r2SCAN+rVV10 run on monoclinic BaLaAuSe3 (P21/m), Au-197 Mossbauer data finished: ΔEQ(Au) = 1.16 mm/s, zz component of the Au electric-field-gradient tensor in its principal axis system = 10.8 ×10²¹ V/m², (Vxx − Vyy)/Vzz at the Au site = 0.20